Relaxed structures from a DFT study of one impact of a neutral 25 eV Ar atom on α-cristobalite SiO2(101) with 4.9 Cl per nm²; incident along the normal, on a line that passes 1.52 Å from Cl 1.5 Å above the top and 1.48 Å from Si 0.5 Å below the top

They can include metastable forms, forms that only their symmetry keeps from distorting, and reference structures, such as a clean host or a free molecule. Many lattices were held, and may come from another functional. Learned potentials proposed many of the starting structures, and made any amorphous part.

A slab (8 Cl, 8 H, 88 O and 48 Si atoms), relaxed in r2SCAN with the first 40 atoms held:
152
Lattice="12.8567 0 0 -2.0524 12.6918 0 0 0 26.8" pbc="T T F"
H 7.08 2.814 2
H 3.353 5.987 2
H -0.375 9.16 2
H 8.755 12.333 2
H 1.73 0.184 2.474
H 10.859 3.357 2.474
H 7.132 6.53 2.474
H 3.405 9.703 2.474
O 5.86 1.102 3.332
O 2.133 4.275 3.332
O 11.262 7.448 3.332
O 7.535 10.621 3.332
Si 6.589 2.542 3.355
Si 2.862 5.715 3.355
Si -0.866 8.888 3.355
Si 8.264 12.061 3.355
Si 2.254 0.294 3.843
O 9.266 0.518 3.773
Si 11.383 3.467 3.843
O 5.539 3.691 3.773
Si 7.656 6.64 3.843
O 1.812 6.864 3.773
Si 3.929 9.813 3.843
O 10.941 10.037 3.773
O 0 2.816 3.898
O 9.129 5.989 3.898
O 5.402 9.162 3.898
O 1.675 12.335 3.898
Si 5.232 0.017 4.345
O 2.383 1.84 4.29
Si 1.505 3.19 4.345
O 11.512 5.013 4.29
Si 10.634 6.363 4.345
O 7.785 8.186 4.29
Si 6.907 9.536 4.345
O 4.058 11.358 4.29
O 7.806 2.577 4.414
O 4.078 5.75 4.414
O 0.351 8.923 4.414
O 9.48 12.096 4.414
Si 9.107 1.722 4.851
O 10.414 2.675 4.876
Si 5.38 4.895 4.85
O 6.686 5.848 4.876
Si 1.652 8.068 4.85
O 2.959 9.021 4.876
Si 10.782 11.241 4.85
O -0.768 12.194 4.876
O 5.303 0.628 5.845
O 1.575 3.801 5.845
O 10.705 6.974 5.845
O 6.978 10.147 5.845
O 8.914 1.158 6.354
O 5.187 4.331 6.354
O 1.459 7.504 6.354
O 10.589 10.677 6.354
Si 4.759 0.394 7.348
Si 1.032 3.568 7.348
Si 10.161 6.741 7.348
Si 6.434 9.913 7.348
O 0.245 2.158 7.376
O 9.374 5.331 7.376
O 5.647 8.504 7.376
O 1.92 11.677 7.375
O 3.748 1.594 7.734
O 0.021 4.768 7.734
O 9.151 7.94 7.734
O 5.423 11.114 7.734
Si 9.555 1.331 7.833
Si 5.828 4.504 7.833
Si 2.101 7.676 7.832
Si -1.626 10.849 7.833
O 11.016 0.635 7.917
O 7.288 3.808 7.917
O 3.561 6.981 7.916
O -0.166 10.154 7.917
O 9.721 2.886 8.248
O 5.993 6.059 8.248
O 2.266 9.232 8.248
O -1.461 12.405 8.248
O 5.966 0.416 8.426
Si 12.519 1.033 8.376
O 2.239 3.589 8.426
Si 8.792 4.206 8.375
O 11.368 6.762 8.426
Si 5.064 7.379 8.375
O 7.641 9.935 8.426
Si 1.337 10.552 8.375
Si 3.569 2.767 8.832
Si -0.158 5.94 8.832
Si 8.971 9.113 8.832
Si 5.244 12.286 8.832
O 8.567 0.592 8.876
O 4.84 3.765 8.876
O 1.113 6.938 8.876
O 10.242 10.111 8.876
O 12.564 1.603 9.892
O 8.836 4.775 9.891
O 5.109 7.949 9.891
O 1.382 11.121 9.891
O 3.412 2.149 10.318
O -0.315 5.322 10.318
O 8.814 8.495 10.319
O 5.087 11.668 10.319
Si 12.038 1.393 11.407
Si 8.311 4.566 11.407
Si 4.583 7.739 11.406
Si 0.856 10.912 11.406
O 7.539 3.152 11.483
O 3.812 6.325 11.484
O 0.084 9.498 11.483
O 9.214 12.67 11.483
Si 4.023 2.294 11.81
O 11.016 2.581 11.802
Si 0.296 5.467 11.809
O 7.288 5.754 11.802
Si 9.426 8.64 11.809
O 3.561 8.927 11.802
Si 5.698 11.813 11.81
O -0.166 12.1 11.801
O 5.476 1.583 11.881
O 1.749 4.756 11.881
O 10.879 7.929 11.881
O 7.151 11.101 11.881
O 7.921 0.675 12.229
O 4.193 3.848 12.229
O 0.466 7.021 12.229
O 9.595 10.194 12.229
Si 6.96 1.962 12.401
Si 3.233 5.135 12.401
Si -0.494 8.308 12.401
Si 8.635 11.481 12.401
O 0.41 1.446 12.454
O 9.54 4.619 12.454
O 5.813 7.793 12.454
O 2.086 10.966 12.454
O 3.021 1.575 12.847
O -0.706 4.748 12.847
O 8.423 7.921 12.847
O 4.696 11.094 12.847
Si 1.73 0.613 12.872
Si 10.859 3.787 12.873
Si 7.132 6.96 12.873
Si 3.404 10.133 12.873
Cl 6.909 2.5 14.349
Cl 3.181 5.672 14.349
Cl -0.545 8.845 14.349
Cl 8.584 12.019 14.349
Cl 10.654 3.092 14.754
Cl 6.926 6.265 14.754
Cl 3.199 9.438 14.754
Cl -0.528 12.609 14.753

A slab after an impact (1 Ar, 8 Cl, 8 H, 88 O and 48 Si atoms), relaxed in r2SCAN with the first 40 atoms held:
153
Lattice="12.8567 0 0 -2.0524 12.6918 0 0 0 26.8" pbc="T T F"
H 7.08 2.814 2
H 3.353 5.987 2
H -0.375 9.16 2
H 8.755 12.333 2
H 1.73 0.184 2.474
H 10.859 3.357 2.474
H 7.132 6.53 2.474
H 3.405 9.703 2.474
O 5.86 1.102 3.332
O 2.133 4.275 3.332
O 11.262 7.448 3.332
O 7.535 10.621 3.332
Si 6.589 2.542 3.355
Si 2.862 5.715 3.355
Si -0.866 8.888 3.355
Si 8.264 12.061 3.355
Si 2.254 0.294 3.843
O 9.266 0.518 3.773
Si 11.383 3.467 3.843
O 5.539 3.691 3.773
Si 7.656 6.64 3.843
O 1.812 6.864 3.773
Si 3.929 9.813 3.843
O 10.941 10.037 3.773
O 0 2.816 3.898
O 9.129 5.989 3.898
O 5.402 9.162 3.898
O 1.675 12.335 3.898
Si 5.232 0.017 4.345
O 2.383 1.84 4.29
Si 1.505 3.19 4.345
O 11.512 5.013 4.29
Si 10.634 6.363 4.345
O 7.785 8.186 4.29
Si 6.907 9.536 4.345
O 4.058 11.358 4.29
O 7.806 2.577 4.414
O 4.078 5.75 4.414
O 0.351 8.923 4.414
O 9.48 12.096 4.414
Si 1.652 8.068 4.849
Si 10.795 11.245 4.822
Si 9.103 1.719 4.855
O 10.416 2.664 4.878
Si 5.38 4.894 4.854
O 6.688 5.845 4.875
O 2.958 9.022 4.875
O -0.782 12.227 4.874
O 6.958 10.157 5.849
O 5.238 0.594 5.865
O 1.563 3.767 5.863
O 10.617 6.965 5.858
O 1.444 7.498 6.346
O 10.707 10.534 6.254
O 8.863 1.153 6.352
O 5.186 4.335 6.361
O 5.639 8.388 7.229
O 9.45 5.156 7.341
Si 6.379 9.821 7.325
Si 4.744 0.368 7.389
Si 1.025 3.538 7.372
Si 10.114 6.633 7.362
O 0.236 2.133 7.465
O 1.904 11.657 7.512
O 0.017 4.75 7.727
O 10.983 0.585 7.831
Si 9.503 1.227 7.839
O 3.746 1.569 7.798
Si 5.816 4.486 7.849
Si 2.093 7.648 7.823
Si -1.616 10.736 7.754
O 5.309 10.947 7.785
O 7.272 3.788 7.932
O 3.543 6.934 7.894
O 8.994 7.69 7.866
O -0.149 10.113 8.035
O -1.537 12.313 8.106
O 5.973 6.03 8.305
Si 5.048 7.356 8.321
O 2.294 9.192 8.256
O 5.991 0.39 8.422
Si 12.473 0.937 8.35
O 9.624 2.745 8.378
O 2.233 3.578 8.449
Si 8.786 4.125 8.395
O 11.344 6.73 8.414
O 7.55 9.783 8.441
Si 1.361 10.493 8.49
O 10.176 9.916 8.626
Si -0.174 5.922 8.823
Si 8.896 8.981 8.838
O 8.584 0.372 8.856
Si 3.558 2.756 8.877
O 4.832 3.747 8.89
O 1.09 6.929 8.862
Si 5.192 12.157 8.855
O 5.107 8.074 9.778
O 12.462 1.336 9.917
O 8.86 4.777 9.877
O 1.455 10.935 10.047
O -0.303 5.297 10.311
O 3.416 2.167 10.38
O 8.853 8.579 10.407
O 4.975 11.589 10.363
Ar -1.642 11.141 10.716
O 3.864 6.38 11.305
Si 4.678 7.77 11.309
Si 8.406 4.497 11.405
Si 12.107 1.341 11.492
O 7.738 3.031 11.464
Si 1.164 10.969 11.64
O 7.234 11.121 11.665
Si 4.106 2.414 11.83
O 11.185 2.631 11.774
O 1.835 4.786 11.802
Si 0.37 5.483 11.772
Si 5.746 11.734 11.784
O 11.291 0.025 11.923
O 5.526 1.636 11.879
O 7.307 5.585 11.857
O 11.012 8.155 11.878
Si 9.468 8.648 11.906
O 3.675 8.903 11.867
O 0.379 12.327 11.991
O 4.356 3.989 12.091
O 0.523 7.051 12.134
O 0.364 9.64 12.079
O 7.913 0.586 12.236
Si 3.324 5.216 12.274
O 5.972 7.759 12.279
O 0.592 1.458 12.382
Si 7.033 1.922 12.394
O 9.666 4.627 12.413
O 2.488 11.087 12.546
Si -0.388 8.311 12.573
O 9.431 10.121 12.581
Si 8.519 11.449 12.591
Si 7.194 6.863 12.84
O 8.575 7.689 12.845
Si 10.985 3.81 12.859
O -0.584 4.78 12.869
Si 1.942 0.805 12.973
O 3.108 1.921 13.007
Si 3.651 10.069 12.987
O 5.024 10.902 12.966
Cl 3.271 5.8 14.209
Cl 7.007 2.508 14.329
Cl 8.032 11.87 14.506
Cl -0.602 8.355 14.585
Cl 10.76 3.071 14.721
Cl 6.836 6.303 14.743
Cl 1.601 0.109 14.836
Cl 3.333 9.356 14.841
